1. Pd4Au3Sn2 (C2/m), (010)-oriented surface, film 8.3 angstroms in thickness: GGA-PBEsol (remark: doubtful) N(E) within ~0.2 eV of EF 0.380 states/eV per atom
2. In8P5Sb3 (P1): r²SCAN unit-cell parameter a 4.340 Å, lattice parameter b 7.538 Å, cell length c 14.46 Å
3. CdHg6Te7 (P1), neutral mercury self-interstitial, 28-atom supercell, elemental reference states: PBEsol+D3(BJ) (remark: doubtful: it includes the strain energy of another functional's geometry) energy of formation 1.1 eV
4. Ti3Ga (Pmmn): TM N(E) within ~0.2 eV of EF 0.847 states/eV per atom